Simulation summary

formula & space group & theory & remark & static relative permittivity \\
\hline
B6P & R-3m & PBEsol & - & 8 \\
MgSb4Sr4Zn & Cm, monoclinic & PBEsol & doubtful & 18 \\
NbRb3SSeTe2 & Cm, monoclinic & PBEsol & - & 8 \\
Li4SSe4Si2Te & Cm, monoclinic & PBEsol & - & 8 \\
Al3PAsSb & C222 & PBEsol & doubtful & 12 \\
Ge2N4Si & R3m, rhombohedral & PBEsol & - & 15 \\
Br3CdClNa2 & Amm2, orthorhombic & PBEsol & - & 6 \\
AlBN2 & P3m1, trigonal & PBEsol & - & 10 \\